PaMnAsO (space group P4/nmm) / HSE / calculated band gap 0.00 eV